| formula | system | theory | remark | result |
|---|---|---|---|---|
| bare InP(110) surface | etch step (*F)(*P)(*PF)2InF2 → the surface without it + InF3(g) (InF3 leaving; once the site has reacted with 3 F2), 1.47 nm² surface cell | r2SCAN+rVV10 | not checked against measurements; it's only for a move to another site; other bonds change too | ΔE_rxn before desorption of the products 0.51 eV |
| SiF4* → SiF3* + F* on Si-terminated IrSi(011) (b < a < c) with 5.1 Cl nm⁻² preadsorbed | surface cell area 1.57 nm² | r2SCAN+rVV10//rev-vdW-DF2 | not checked against measurements | reaction energy at infinite separation of the adsorbed species -0.03 eV |
| the reaction CH3CCH* → CH2CCH* + H* on Al/Cu-terminated θ-CuAl2(101) | - | r2SCAN+rVV10//rev-vdW-DF2 | not checked against measurements | reaction energy at infinite separation of the adsorbed species 0.24 eV |
| GaN(10-10) surface with one OH on every surface Ga atom and one H on every surface N atom | etch step *Ga + *NH2 + HBr(g) → *Ga-Br + NH3(g) (HBr turning NH2 into NH3; once the site has reacted with 1 HBr), 0.99 nm² surface cell | r2SCAN+rVV10 | not checked against measurements; other bonds change too | energy of reaction for infinitely separated reactants and products 0.15 eV; reaction energy from separated reactants to separated products at the most favorable site found 0.07 eV |
| reaction Al(EtCp)I* → Al(EtCp)* + I* on Al-terminated Ni2Al3(10-11) | - | RPBE//rev-vdW-DF2 | this method puts whole depositions too far uphill | reaction energy at infinite separation of the adsorbed species -0.81 eV |
| the reaction HCOOH* → HCOO* + H* on Ir(211) precovered with 9.1 CO per nm² | 1.09 nm² cell | rev-vdW-DF2 | not checked against measurements | reaction energy at infinite separation of the adsorbed species -0.54 eV |
| amorphous Si2N2O terminated with 1.7 NH2, 3.4 OH and 3.4 NH groups per nm² | etch step (*N)(*O)2Si(OH) + H2O(g) + H2O(g) → (*O)2Si(OH)2 + *NH + H2O(g) (H2O breaking the Si-N back bond, with a second H2O as the proton's relay), at the Si atom initially coordinated to three O at 1.62, 1.63 and 1.63 Å and one N at 1.71 Å, breaking the 1.71 Å bond, 1.18 nm² supercell | rev-vdW-DF2//r2SCAN+rVV10 | not checked against measurements; its edge-sharing tetrahedra may be unusually reactive; one patch of a glass that a learned potential made; one site of one small amorphous model; the surface is metastable, as it has a lower form | energy of reaction for infinitely separated reactants and products -0.25 eV; energy of reaction from infinitely separated reactants to surface-bound products prior to desorption -0.86 eV; E_des of the gaseous product 0.62 eV |
| hydroxylated monoclinic ZrO2(-111), with 4.5 bridging OH per nm² | reaction O-Zr(C5H5)(NMe2)2* → O-ZrH(C5H5)(NMe2)* + MeN=CH2 (β-hydride elimination; following O-H* + ZrCp(NMe2)3 → O-Zr(C5H5)(NMe2)2* + HNMe2; the grafted Zr is bonded to two O of the surface), 1.33 nm² cell | ωB97M-V//r2SCAN+rVV10 | not checked against measurements | overall reaction energy, products separated 1.81 eV; energy of reaction to the adsorbed products (desorption not included) 0.91 eV; energy required to desorb the gaseous product 0.90 eV |
| reaction Ru(C2H5)Cp(CO)2* → Ru(C2H5)(CO)2* + (Cp)* on Ru(10-11) | - | optB88-vdW//rev-vdW-DF2 | this method puts whole depositions too far uphill | reaction energy at infinite separation of the adsorbed species -1.42 eV |
| Langmuir–Hinshelwood step N2H4* + I* → NH2NH* + HI* on the (110) surface of Mo precovered with 5.3 I per nm² | surface cell area 1.12 nm² | rev-vdW-DF2 | not checked against measurements; the layer rearranges into a higher form than its reference, and a lower one may exist | reaction energy at infinite separation of the adsorbed species 0.79 eV |
| reaction SiBr2Cl2* → SiBr2Cl* + Cl* on Si-terminated ZrSi2(021) (axes c < a < b) | - | optB88-vdW//rev-vdW-DF2 | not checked against measurements | reaction energy at infinite separation of the adsorbed species -1.64 eV |
| the reaction Zr(C2H5)I3* + H* → ZrI3* + C2H6* on Al-terminated D023-ZrAl3(110) | - | rev-vdW-DF2 | this method puts whole depositions too far uphill | reaction energy at infinite separation of the adsorbed species 0.09 eV |
| (2×1)-reconstructed Si0.5Ge0.5(100) surface with each dimer atom terminated by one hydrogen atom | etch step (*Ge)(*Si)(*SiH)GeH + H2O2(g) → (*Ge)(*Si)GeH(OH) + *SiH(OH) (H2O2 breaking the Ge-Si dimer bond), Ge bound before reaction to one H (1.54 Å), two Si (2.40 and 2.46 Å) and another Ge (2.44 Å), of which the 2.46 Å bond breaks, 1.22 nm² in-plane cell | HSE06-D3(BJ)//r2SCAN+rVV10 | not checked against measurements; one random arrangement of the alloy | energy change on forming the product from the separated reactants -4.55 eV |
| a-Si3N4 (4.3 F nm⁻², 4.3 NH nm⁻²) | etch step (*N)SiF3 + ClF3(g) → *N(ClF2) + SiF4(g) (ClF3 breaking the last Si-N back bond; once the site has reacted with 2 HF), at the Si atom initially coordinated to three F at 1.57, 1.58 and 1.58 Å and one N at 1.67 Å, breaking the 1.67 Å bond, 1.16 nm² supercell | r2SCAN+rVV10 | not checked against measurements; its edge-sharing tetrahedra may be unusually reactive; one patch of a glass that a learned potential made; one site of one small amorphous model; the surface is metastable, as it has a lower form | energy of reaction for infinitely separated reactants and products -2.06 eV |
| reaction CCHCHC* → CHCHC* + C* on Si-terminated hexagonal MoSi2(10-11) | - | r2SCAN+rVV10//rev-vdW-DF2 | not checked against measurements | reaction energy at infinite separation of the adsorbed species -0.27 eV |
| the reaction CH3* → CH2* + H* on Si-terminated PtSi(011) (axes b < a < c) precovered with 3.8 CH3 per nm² | 1.58 nm² cell | optB88-vdW//rev-vdW-DF2 | not checked against measurements | reaction energy at infinite separation of the adsorbed species 0.78 eV |
| the reaction cyclo[C(CH3)CH2CH2CH2CH2]* → cyclo[C(CH3)CH2CH2CH2CH]* + H* on Rh(100) | - | RPBE//rev-vdW-DF2 | not checked against measurements | reaction energy at infinite separation of the adsorbed species -0.39 eV |
| elementary step HCl* + O* → OH* + Cl* on RuAl(110) with mixed Al/Ru termination | - | rev-vdW-DF2 | not checked against measurements | reaction energy at infinite separation of the adsorbed species -1.04 eV |
| reaction Al(CH3CH(CH2)CH3)2(hfac)* → Al(CH3CH(CH2)CH3)2* + hfac* on Al/Cu-terminated η2-CuAl(001) (axes b < c < a) | hfac: hexafluoroacetylacetonate | r2SCAN+rVV10//rev-vdW-DF2 | this method puts whole depositions too far uphill | reaction energy at infinite separation of the adsorbed species 0.89 eV |
| fluorinated (110) facet of rutile-phase TiO2 bearing 5.2 terminally bonded and 5.2 bridge-bonded fluorine atoms per nm² | etch step *TiF + *O + HF(g) + H2O(g) → *TiF-F + *O-H + H2O(g) (HF splitting its H-F bond over TiF and O, with H2O as the proton's relay), 1.15 nm² surface cell | ωB97M-V//r2SCAN+rVV10 | not checked against measurements; sensitive to the slab's thickness; the product is barely a minimum; the surface is metastable, as it has a lower form | energy change from the separated reactants to the products as adsorbed, desorption not included 0.17 eV |
| Ge(100)-(2×1), with one H on each dimer atom | etch step (*Ge)GeH3 + *Ge-H → *Ge + *Ge + GeH4(g) (GeH4 leaving, with a neighbour's H; once the site has reacted with 2 H2), 1.28 nm² cell | rev-vdW-DF2//r2SCAN+rVV10 | not checked against measurements; the atom is taken from another neighbour than the equation's | reaction energy (to the separated products, at the best site found) 0.92 eV |
| reaction Ta(CH3O)N* + H* → TaN* + CH3OH* on N-terminated ε-TaN(10-11) | - | RPBE//rev-vdW-DF2 | this method puts whole depositions too far uphill | reaction energy at infinite separation of the adsorbed species 1.99 eV |
| hydrogenated amorphous silicon (a-Si:H) containing 10% hydrogen (H12Si108 supercell) | reaction Si-H + CH3OH → Si-OCH3 + H2 of one molecule with one Si-H bond, one 1.5 Å site chosen for a low transition-state energy, attacked Si having nearest neighbours H (1.50 Å) and Si (2.35, 2.45, 2.49 Å), leaving H having 1 Si | r2SCAN on r2SCAN+rVV10 geometries | the same calculation in r2SCAN+rVV10 missed its lab check on reaction energies; a learned potential made the glass; some cells of the glass have a lower form; counted from a lower form of the glass | reaction energy ΔE (from the isolated molecule and bare glass, byproduct released as gas, negative if favorable) -0.49 eV |
| α-cristobalite SiO2(101) with 4.9 Q3 silanols per nm² | etch step (*O)SiF3 + HF(g) + NH3(g) → *OH + NH3(g) + SiF4(g) (HF breaking the last Si-O back bond, with NH3 as the proton's relay; once the site has reacted with 2 HF), 1.63 nm² surface cell | rev-vdW-DF2//r2SCAN+rVV10 | not checked against measurements | reaction energy at infinite separation of both reactants and products -0.19 eV; energy change from the separated reactants to the products as adsorbed, desorption not included -0.95 eV; desorption energy (E_des) of both product molecules 0.76 eV |
| Br-terminated Si(100)-(2×1) (one Br per dimer atom) | etch step (*Si)2SiBr2 + F2(g) → (*Si)SiBr2F + *SiF (F2 breaking the Si-Si back bond; once the site has reacted with 1 Br2), 1.18 nm² surface cell | r2SCAN+rVV10 | not checked against measurements; includes the strain of a crowded layer; one ligand starts as a bridge to another atom; other bonds change too | energy change on forming the product from the separated reactants -8.26 eV |
| borosilicate glass (Si30B8O72 model, Si:B = 15:4) | reaction B-O + H2 → B-H + H-O of one molecule with one B-O bond, one typical scissile bond of 1.36 Å, first coordination shell of the attacked B: 3 O, of the leaving O: 1 B and 1 Si subtending 125° | rev-vdW-DF2 on r2SCAN+rVV10 geometries | the same calculation in r2SCAN+rVV10 missed its lab check on reaction energies; the glass is a bond-switching model; the attacked bond doesn't fully break | reaction energy ΔE referenced to the isolated molecule and the bare glass, negative if favorable 0.88 eV |
| GeSe (amorphous) | reaction Ge-Se + HF → Ge-F + H-Se of one molecule with one Ge-Se bond, attack on Ge bonded to 2 Se and 2 Ge at one representative 2.37 Å bond, leaving Se bonded to 2 Ge, 107° bond angle at that Se | rev-vdW-DF2 on r2SCAN+rVV10 geometries | the same calculation in r2SCAN+rVV10 missed its lab check on reaction energies; a learned potential made the glass | reaction energy ΔE referenced to the isolated molecule and the bare glass, negative if favorable 0.51 eV |
| loss of one Br atom from adsorbed SiBr3I to the surface, forming SiBr2I* and Br*, on Si-terminated Mo5Si3(110) | - | rev-vdW-DF2 | not checked against measurements | reaction energy at infinite separation of the adsorbed species -1.90 eV |
| bare bixbyite In2O3(111) | etch step *OH + *OH → *O + H2O(g) (H2O forming from OH and a neighbouring OH; once the site has reacted with 2 HCl), 1.78 nm² cell | rev-vdW-DF2//r2SCAN+rVV10 | not checked against measurements; the initial surface may have a lower form | ΔE for the reaction giving separated products 2.48 eV |
| the reaction SiHF* → SiH* + F* on Ni/Si-terminated NiSi(010) (axes b < a < c) | - | RPBE//rev-vdW-DF2 | not checked against measurements | reaction energy at infinite separation of the adsorbed species -0.16 eV |
| reaction Al(CH3)2(Cp)* → Al(CH3)2* + (Cp)* on Al-terminated NiAl(100) | - | optB88-vdW//rev-vdW-DF2 | this method puts whole depositions too far uphill; an adsorbate's ring lies on the surface, and has nearly left its metal | reaction energy at infinite separation of the adsorbed species -0.51 eV |
| fluorinated alpha-Al2O3(0001), 10.2 F/nm² | ligand transfer F* + TiCl4 → Cl* + TiFCl3, which hands Cl to a top Al atom (originally bonded to 2 O and 2 F; already with 2 Cl in place of as many F), 1.37 nm² surface cell | ωB97M-V//r2SCAN+rVV10 | not checked against measurements; the ligand ends on another atom; the starting surface has a lower form | reaction energy at infinite separation of both reactants and products -0.07 eV |